ZrVAs in Fmmm by SCAN+rVV10 => density of states within about 0.4 eV of the Fermi energy 0.534 states/eV per atom
Pb3TeSe8 in R-3m, No. 166 by DFT-LDA => V/N 26 A^3/atom
Ti4S5Te3 in P3m1, No. 156 by rVV10 => V/N 23 A^3/atom
CoRuSrAs2 in I-4m2, No. 119 by HSE => lowest zone-center optical phonon frequency (negative if imaginary) 104.1 1/cm
InCrHf2 in P4/mmm, No. 123 by OFR2 => formation energy from the elements -0.1 eV atom⁻¹
Ba3Ti2S6 in I4/mmm by GGA-PBEsol => V/N 25 A^3/atom
Al2GaIn3P6 in P3m1, No. 156 by GGA-PBEsol => lowest zone-center optical phonon frequency (negative if imaginary) 37.97 1/cm
Ni4Co4AsP3 in I4mm, No. 107 by r²SCAN+rVV10 => formation energy from the elements -0.4 eV atom⁻¹